With DD-r2SCAN, we obtain for a Tc-for-Hf substitution in monoclinic HfO₂ (space group P2₁/c) (total magnetization (μB): 1 for q = -4, 0 for q = -5) (remark: one charge is never the lowest (negative U); such values missed their lab check) a relaxation energy (charge -4, from the geometry of charge -5) of 0.89 eV, a Huang Rhys factor (charge -4, from the geometry of charge -5) of 24, an effective phonon energy (charge -4, along the -4/-5 configuration coordinate) of 30 meV, a relaxation energy (charge -5, from the geometry of charge -4) of 0.85 eV, a Huang Rhys factor (charge -5, from the geometry of charge -4) of 23 and an effective phonon energy (charge -5, along the -4/-5 configuration coordinate) of 29 meV. Calculations on the reaction CCO* → C2* + O* on Mo(321) with harmonic transition-state theory on RPBE//rev-vdW-DF2 yield a log10 of the forward rate constant in s⁻¹ (200 °C) of 10.0, a log10 of the forward rate constant in s⁻¹ (300 °C) of 10.5, a log10 of the forward rate constant in s⁻¹ (400 °C) of 10.9 and a log10 of the backward rate constant in s⁻¹ (300 °C, per site at unit coverages) of -3.4. With ωB97M-V//ωB97X-D3(BJ), we obtain for the appearance of Br⁺ from gaseous AlClBr under electron impact (co-products: AlCl + 2 e⁻) (remark: not checked against measurements) a thermochemical threshold energy at 0 K of 13.81 eV. Calculations on gaseous PtBr4 with PBE0-D3(BJ) (remark: a ground state's spin is unsure) yield a dipole moment of 0.00 D, a HOMO energy of -7.92 eV, a computed HOMO-LUMO gap of 1.83 eV, a zero-point energy of 8.8 kJ/mol, a standard entropy at 298 K of 414 J/(mol K) and a harmonic wavenumber of the strongest infrared band of 281 cm-1. Calculations on the reaction Ni(EtCp)* → Ni* + (EtCp)* on Al/Ni-terminated NiAl(110) with RPBE//rev-vdW-DF2 yield an activation barrier from the adsorbed reactant of 2.10 eV. With r2SCAN ΔSCF on r2SCAN+rVV10 geometries, we obtain for an N atom (in C12H34N4Zr; bonded to H, 2 C and Zr; donating an H bond to O) of reacted Zr(NEtMe)4 (turned into C12H34N4Zr (with H2 from the slab, on O)) on amorphous SiO2 surface at a coverage of 4.1 OH per nm² (areal coverage of 0.69 per square nanometer) (remark: its lab check passed, but had no case like this; one small patch, and a learned potential made the glass; the surface is metastable, as it has a lower form; other products may be lower) a core-level N 1s binding energy (from the vacuum level of the adsorbate-free surface, calibrated to one measured line) of 405.12 eV. Calculations on gaseous OF (name: oxygen monofluoride) with ωB97M-V//ωB97X-D3(BJ) yield a O 2p share of the orbital emptied by vertical ionization of 79 %, a F 2p share of the orbital emptied by vertical ionization of 21 % and a root-mean-square radius of the orbital emptied by vertical ionization of 0.9 Å. With BEEF-vdW on rescaled rev-vdW-DF2 geometries, we obtain for As_Rh in RhAl(110) (Al/Rh-terminated, site depth 4.3 Å) (remark: the same calculation in rev-vdW-DF2 missed its lab check on pure metals) a substitution energy (As taken from gaseous AsH3 minus 3/2 H2, Rh returned to solid Rh) of 3.18 eV. Calculations on a C atom (bonded to H, 2 C and Hf; one of 5 alike) of intact adsorbed HfCp2Me2 on bare Ru(0001) (coverage 0.99 per nm²) with r2SCAN ΔSCF on r2SCAN+rVV10 geometries (remark: its lab check passed, but had no case like this; at best metastable, as a reacted form is lower; a charge-transfer final state, so the main line may lie higher) yield a core-level C 1s binding energy (from the Fermi level, calibrated to one measured line) of 285.24 eV. Calculations on the ligand transfer O* + SOCl2 → O-SOCl* + Cl*, which hands Cl to a top Ga atom (originally bonded to 3 O) on clean β-Ga2O3(010) (lateral cell area of 1.37 nm²) with r2SCAN+rVV10 (remark: the surface is metastable, as it has a lower form) yield a Bader charge of the reacting Ga atom at the transition state of 1.85 e, a Bader charge of the reacting O atom at the transition state of -1.15 e, a Bader charge of the reacting S atom at the transition state of 1.79 e and a Bader charge of the reacting Cl atom at the transition state of -0.39 e. With r2SCAN+rVV10, we obtain for an (100)-oriented 180° domain boundary in polar orthorhombic Hf0.5Zr0.5O2, space group Pca2_1 (with the tetragonal pattern reversed and the polar layers shifted by half a cell, cations ordered in planes that alternate along c) (remark: not checked against measurements) a computed band gap (of a single domain, on the supercell's k-mesh) of 4.51 eV, a computed band gap (with the walls, on the supercell's k-mesh) of 4.24 eV, a valence band edge relative to a single domain's of 0.09 eV and a conduction band edge relative to a single domain's of -0.17 eV. With HSE06 hybrid DFT, we obtain for In on C's site in 3C-SiC (space group F-43m) (remark: not checked against measurements) a transition level above valence band (+3/+2) of 0.46 eV, a transition level below conduction band (+3/+2) of 1.76 eV, a transition level above valence band (+2/+1) of 1.20 eV, a transition level below conduction band (+2/+1) of 1.03 eV, a transition level above valence band (+1/0) of 1.59 eV and a transition level below conduction band (+1/0) of 0.64 eV. Calculations on the gas-phase dissociative ionization e⁻ + SiH3F → SiH2F + H⁺ + 2 e⁻ with CCSD(T)//ωB97X-D3(BJ) (remark: not checked against measurements) yield a thermochemical threshold energy at 0 K of 17.61 eV. Calculations on (In, Nb) co-doped monoclinic HfO2 (P21/c) with 3.12% In and 3.12% Nb on the cation sites (zero stress, one Hf30InNbO64 special quasirandom structure (SQS)) with r2SCAN+rVV10 (remark: not checked against measurements) yield a mean optical permittivity of 4.64. With scalar-relativistic r2SCAN, we obtain for a pair of neutral O and Sr atoms in vacuum (lowest electronic state identified) a highest occupied orbital energy (1 Å apart) of -2.82 eV, a highest occupied orbital energy (1.1 Å apart) of -2.86 eV, a highest occupied orbital energy (1.2 Å apart) of -2.94 eV, a highest occupied orbital energy (1.3 Å apart) of -3.11 eV, a highest occupied orbital energy (1.4 Å apart) of -3.34 eV and a highest occupied orbital energy (1.5 Å apart) of -3.52 eV. Calculations on a single Ru adatom on Cu(110) under 1.5% of biaxial tension with transition-state theory on r2SCAN+rVV10 (remark: not checked against measurements; the adatom is metastable, as it's lower once it enters or rearranges the surface; the prefactor is assumed, and may be tenfold off) yield a rate per path of exchange with a surface atom (25 °C) of 95000 s⁻¹, a rate per path of exchange with a surface atom (100 °C) of 2.9e+06 s⁻¹, a rate per path of exchange with a surface atom (250 °C) of 1.5e+08 s⁻¹ and a rate per path of exchange with a surface atom (400 °C) of 1.3e+09 s⁻¹. With unimolecular rate theory on ωB97M(2)//PBE0-D3(BJ), we obtain for gaseous Al(N(CH3)2)2(EtCp) (10 Pa in N2 carrier gas at 100 Pa) (remark: the same calculation in ωB97M-V missed its lab check on main-group rates) a log10 of an upper bound on the total one-step unimolecular decomposition rate in s⁻¹ (100 °C) of -10.2, a log10 of an upper bound on the total one-step unimolecular decomposition rate in s⁻¹ (200 °C) of -5.3, a log10 of an upper bound on the total one-step unimolecular decomposition rate in s⁻¹ (300 °C) of -1.6, a log10 of an upper bound on the total one-step unimolecular decomposition rate in s⁻¹ (400 °C) of 1.1 and a temperature at which an upper bound on the total one-step unimolecular decomposition rate reaches 0.01 s⁻¹ of 285 °C. With ωB97M-V//ωB97X-D3(BJ), we obtain for gaseous LuS (name: lutetium monosulfide) a Lu 6s share of the orbital emptied by vertical ionization of 75 %, a S 3p share of the orbital emptied by vertical ionization of 9 %, a Lu 5d share of the orbital emptied by vertical ionization of 5 %, a share of the orbital emptied by vertical ionization that lies outside the free atoms' occupied shells of 10 % and a root-mean-square radius of the orbital emptied by vertical ionization of 2.1 Å. Calculations on adsorbed W cluster of size n = 6 on W(110) (without surface reaction) with DFT (PBEsol) (remark: the same calculation in r2SCAN+rVV10 missed its lab check) yield an energy of the heaped or upright form less the flat-lying form of 2.03 eV. Calculations on the reaction O-H* + HfCl4 → O-HfCl3* + HCl at a full inhibitor layer of (dimethylamino)trimethylsilane (bound by SiMe3(NMe2) + H* → SiC3H9* + C2H7N; 2.8 per nm²) on OH-covered Cu2O(100) (5.6 bridging OH per nm²), a model for native Cu oxide (1.43 nm² surface unit cell, gas-phase pressure of 10 Pa) with transition-state theory on HSE06-D3(BJ)//r2SCAN+rVV10 (remark: not checked against measurements; from a constrained structure, not a true saddle; the products lie above the transition state; the separated products may be too high; with estimated vibrations) yield a log10 of the net rate per site in s⁻¹, ignoring competing reactions (150 °C) of -17.0, a log10 of the net rate per site in s⁻¹, ignoring competing reactions (250 °C) of -13.4 and a log10 of the net rate per site in s⁻¹, ignoring competing reactions (350 °C) of -10.9. Calculations on fcc Rh(100) with one adsorbed Cl atom per cell (116 Å² surface cell) with r2SCAN meta-GGA (remark: not checked against measurements) yield a fraction of reflected electrons that keep their in-plane wavevector of 0.77 and a fraction of electrons reflected into another band of 0.30. With RPBE, we obtain for a 5-atom Au cluster on bare TaC(100) (unreacted with the surface) (remark: the same calculation in r2SCAN+rVV10 missed its lab check; a larger cell may hold a lower, longer shape) an energy of the heaped or upright form less the flat-lying form of 0.60 eV. Calculations on interstitial F in amorphous In-Ga-Zn oxide (In:Ga:Zn = 4:2:3) (at a site where it rests at charge -1 as a fluoride ion, with F bonded to Zn at 2.04 Å, In at 2.13 Å, Fermi level at the conduction band minimum, against ½F2) with HSE06 (relaxed in HSE06) (remark: a learned potential made the glass; not checked against measurements; one site in one model) yield a formation energy (charge -1) of -2.96 eV. Calculations on zinc and zirconium co-doped AlN, rocksalt phase, at 25% and 25% of the cation sites, respectively (zero stress, one Al24Zn12Zr12N48 special quasirandom structure (SQS)) with DFT-LDA (remark: not checked against measurements) yield a lattice constant a of 4.254 Å.